Calculated properties

| Crystal | Theory | Remark | Barrier to pass through the sheet from where it lands [eV] |
|---|---|---|---|
| single Ti adatom on a free-standing pristine GaSe monolayer | r2SCAN+rVV10 | not checked against measurements; a trap on the path costs more to leave; the highest hop lies on one face, not in the crossing | 0.02 |